Computed values

K2Sb4S7 in C2/c; an independent-particle absorption spectrum (r2SCAN, shifted to HSE06's gap); calculated offset of the absorption edge above Eg 0.39 eV; birefringence at a wavelength of 589 nm 0.482; index of refraction n for 589 nm light 3.06
β-silicon nitride; r2SCAN, averaged at 300 K, over all directions; average hole effective mass 1.10 mₑ
ZnGa2GeN4 in Pmn21; TASK; calculated Eg^dir − Eg (TASK) 0.00 eV
MnZr2Se4 in C2/m; r2SCAN meta-GGA; maximum local magnetic moment 4.16 μ_B; volume magnetization μ0M 0.00 T; Fermi-level spin polarization magnitude 0.00 %; FM stabilisation energy against the most favourable competing order -11 meV per magnetic atom
Y3MgAl in Cmcm; DFT (PBEsol); formation energy from the elements -0.22 eV atom⁻¹
magnesium selenate in P2/c, spin polarisation off; r2SCAN+rVV10; crystal density 4.73 g/cc; cohesive energy per atom 4.10 eV atom⁻¹
Sn3GeO5 in P21; r2SCAN meta-GGA; total magnetic moment per atom 0.00 Bohr magnetons per atom
calcium monophosphide(10-11) surface in P-62m; r2SCAN meta-GGA (remark: may be polar); E_surf 0.96 J m-2